Simulation summary

| compound | system | theory | remark | result |
|---|---|---|---|---|
| Co substituting for Ti at the (011) twin boundary in C54 TiSi2 | 3.53 solute atoms per nm², with a the shortest axis and c the longest | r2SCAN meta-GGA | the solute's site lies off the boundary plane | minimum Co-Si distance 2.39 Å; net atomic charge of the Co solute from Bader analysis -0.24 e; Δδ_n (normal expansion, relative to clean GB) -0.12 Å |
| Co on the Ni site at the (110) twin boundary in MnP-type NiSi | 2.94 solute atoms/nm² | r2SCAN meta-GGA | the solute's site lies off the boundary plane | minimum Co-Si distance 2.25 Å; minimum Co-Ni distance 2.61 Å; net atomic charge of the Co solute from Bader analysis -0.68 e; Δδ_n (normal expansion, relative to clean GB) -0.04 Å |